DFT results

When tetragonal (P42/nmc) Hf0.5Zr0.5O2 with Sn on 6.25% of the cation sites (clamped to the polar phase's (111) plane at -2% biaxial strain, in its own lowest orientation, one quasi-random Hf15Zr15Sn2O64 cell) is calculated with r²SCAN+rVV10 (remark: not checked against measurements; the tetragonal cell is distorted, and is tetragonal only on average), the ε∞ (mean) is 4.77.